DFT results

r²SCAN predicts that calcite-type AlBO3 ((0001)-plane biaxial strain: +3%) has a minimum optical phonon frequency ω_min at the Γ point (imaginary modes negative) of 312.1 cm-1, an average high-frequency dielectric constant of 3.076, a direction-averaged n(0) of 1.754 and a birefringence (n_e − n_o) of -0.097.

PET-OMat-S (machine-learned potential) predicts that TiNbGeSi3 in C222 has a minimum optical phonon frequency ω_min at the Γ point (imaginary modes negative) of 116.5 cm-1.

PW91 gives AuPd3 in No. 221 (keeping the AuCu3 lattice) a minimum optical phonon frequency ω_min at the Γ point (imaginary modes negative) of 172.2 cm-1.

r²SCAN gives B20 CoGe (pressurized to 20 GPa) a minimum optical phonon frequency ω_min at the Γ point (imaginary modes negative) of 166.5 cm-1.

DFT-LDA predicts that CdCl2-type NiCl2 has a minimum optical phonon frequency ω_min at the Γ point (imaginary modes negative) of 186.8 cm-1.

PET-OMat-S (machine-learned potential) gives NiCu2Ru in No. 123 a minimum optical phonon frequency ω_min at the Γ point (imaginary modes negative) of 164.4 cm-1.

EAM (force field) predicts that Ni2Cu3Co3 in P-6m2 has a minimum optical phonon frequency ω_min at the Γ point (imaginary modes negative) of -72.37 cm-1.

PET-OMat-S+D3(BJ) (machine-learned potential) gives t-ZrO2 a minimum optical phonon frequency ω_min at the Γ point (imaginary modes negative) of 110.0 cm-1.